First-principles data

[HSE06] monoclinic NiCu3 (C2/m) (remark: doubtful): spin polarisation near the Fermi level = -22.19 %
[HSE06] trigonal Au2CrO2 (P-3m1), +1% biaxial strain in the (0001) plane, other dimensions held: spin polarisation near the Fermi level = 75.25 %, largest atomic spin magnetic moment = 2.603 μ_B, energy relative to the unstrained structure = 2.652 meV atom⁻¹, average in-plane normal stress (+ tensile, − compressive) = 3.304 GPa